Calculations on NbWSe2Te2 (P3m1) (-3% (0001) biaxial strain) with LDA yield a density of states within about 0.2 eV of the Fermi level of 0.710 states/eV per atom.

With PBE+D3(BJ), we obtain for ordered In2S1.5Te1.5 (P2/m) a formation energy of -0.39 eV per atom.